{"compound": "adsorbate-free Cu (111) facet", "system": "surface Cu atom (bonded to H and 9 Cu, and to Al of the adsorbate; 0.1 Å above the adsorbate-free surface's top heavy atom) beside the adsorbed product of the step AlHMe2 → AlMe2* + H*, adsorption density 1.14 nm⁻²", "method": "r2SCAN on r2SCAN+rVV10 geometries", "remark": "the product may have lower forms", "ground-state Bader charge of Cu [e]": -0.10, "Cu Bader charge (core-hole state, incl. hole charge) [e]": 0.41}